We ran HSE06@PBE on a (10-10) film of ZnTe (about 7 Å thick, with S for the outermost Te) and found that its calculated band gap Eg is 2.75 eV.
When rhombohedral ordered Zn0.5Cd0.5TiO3 (#146) is calculated with r2SCAN, the calculated band gap Eg is 3.66 eV.
When a (001)-oriented orthorhombic PtSi surface (#62) (film thickness 6.0 Å) is calculated with optB88-vdW, the calculated band gap Eg is 0.00 eV. Measurements on bulk PtSi (B31, Pnma) find a band gap of 0 eV (a metal, no gap).
We ran PW91 on a (110)-oriented tetragonal GaNiRuTi surface (#99) (film thickness 8.7 Å) and found that its calculated band gap Eg is 0.00 eV.